Simulation summary

DFT-HSE06 run on interfacial N dangling bond backed by two Si and one Ga, with F added, in Si3N4 on the polar faces of Al0.25Ga0.75N, interface 1, a-Si3N4 on the metal face of Al0.25Ga0.75N(0001), 1.3 Å into the Si3N4 (remark: one site in one model; a lower structure may be missing; the passivant doesn't stay bonded at the defect; the defect moves or rebonds away from this site; this method missed its lab check) finished: (-1/-2) charge transition level above the VBM of Al0.25Ga0.75N = 1.60 eV
DFT-r2SCAN run on O vacancy near the SiO2/Al0.25Ga0.75N interface, polar faces of Al0.25Ga0.75N, interface 1, a-SiO2 on the metal face of Al0.25Ga0.75N(0001), 1.0 Å into the SiO2 (remark: one site in one model; a metastable level in HSE06; the same calculation in HSE06 missed its lab check) finished: (+1/0) charge transition level above the VBM of Al0.25Ga0.75N = 1.37 eV
DFT-HSE06 run on N vacancy with 2 H atoms added near the interface between Al2O3 and Al0.25Ga0.75N(0001), 1.5 Å deep in Al0.25Ga0.75N, interface 1, Ga-face (0001) Al0.25Ga0.75N/Al2O3 (remark: one site in one model; a metastable level; the passivant doesn't stay bonded at the defect; the defect moves or rebonds away from this site; an unsure charge correction; its depth differs with its charge; this method missed its lab check) finished: (+5/+4) charge transition level above the VBM of Al0.25Ga0.75N = 1.82 eV, (+4/+3) charge transition level above the VBM of Al0.25Ga0.75N = 1.63 eV